formula & system & method & remark & result \\
\hline
Co(CO)$_{2}$ adsorbed on the AlCl-precovered (5.5 nm⁻²), Al/Co-terminated CoAl(110) surface & 0.91 nm² cell & optB88-vdW//rev-vdW-DF2 & the same calculation in rev-vdW-DF2 missed its lab check on clean surfaces; the layer rearranges into a higher form than its reference, and a lower one may exist & energy of formation from Co(s), CH$_{4}$(g), H$_{2}$O(g) and H$_{2}$(g) 1.74 eV \\
Pt(CH2)(CH3)2Cp adsorbed on Pt(111) & - & rev-vdW-DF2 & this method missed its lab check; an adsorbate's ring lies on the surface, and has nearly left its metal; some starts fell apart, so it may be short-lived & formation energy with Pt(s), CH$_{4}$(g) and H$_{2}$(g) as reference states 6.89 eV \\